Computed values

Crystal & System & Functional & Remark & Result \\
\hline
the product complex of the gas-phase reaction WF6 + HOSiH2OSiH2OH → W(OSiH2OSiH2OH)F5 + HF & singlet; path: proton relay through the neighboring OH; second reactant: a molecular model of a pair of neighbouring silanols; surface modeled: silica & ωB97X-D3(BJ) & - & W-F distance (bond that the reaction breaks) 4.02 Å; W-F Mayer bond order (bond that the reaction breaks) 0.03; H-O distance (shorter bond that the reaction breaks) 1.70 Å; H-O Mayer bond order (shorter bond that the reaction breaks) 0.09; H-O distance (longer bond that the reaction breaks) 3.43 Å; H-O Mayer bond order (longer bond that the reaction breaks) 0.00 \\
gaseous WF2(OH) & name: difluoro(hydroxo)tungsten & ωB97X-D3(BJ) & a ground state's spin is unsure & W-F distance (center to ligand) 1.884 Å; W-O distance 1.890 Å; F-W-F angle 122 degrees; F-W-O angle 119 degrees \\